[r²SCAN+rVV10] CsNdTe2 (R-3m), (0001) surface, ending in half a plane of Cs over Te: outer atoms move out from slab middle (Cs) = -0.37 Å
[r²SCAN] MgO₂Zn(010) slab (Pna2₁, no. 33), outermost layer MgO2Zn, subsurface MgO2Zn, pattern: 1 of 2 that end so: outer atoms move out from slab middle (O) = -0.01 Å, outer atoms move out from slab middle (Mg) = -0.11 Å, outer atoms move out from slab middle (Zn) = -0.25 Å
[r²SCAN] CCr₃Ga(110) slab (Pm-3m, no. 221), outermost layer a half-occupied layer of Cr, subsurface CrGaC: outer atoms move out from slab middle (Cr) = -0.15 Å
[r²SCAN] CuPrSn₂(001) slab (Cmcm, no. 63), outermost layer CuPrSn2, subsurface CuPrSn2: outer atoms move out from slab middle (Pr) = -0.26 Å, outer atoms move out from slab middle (Cu) = -0.24 Å
[r²SCAN] Y2Mo4O15 (P21/c), (100) surface, ending in half a plane of O over O and MoO: outer atoms move out from slab middle (O) = 0.25 Å
[r²SCAN] NbRu₂Y₂(011) slab (Immm, no. 71), outermost layer Y, subsurface Ru: outer atoms move out from slab middle (Y) = -0.04 Å
[r²SCAN] BiMoO₈PRb₂(001) slab (Ibca, no. 73), outermost layer 2 O, subsurface Mo: outer atoms move out from slab middle (O) = -0.06 Å
[r²SCAN] fluorite-type In₂Pt(100) slab, outermost layer a half-occupied layer of Pt, subsurface 2 In: outer atoms move out from slab middle (Pt) = -0.34 Å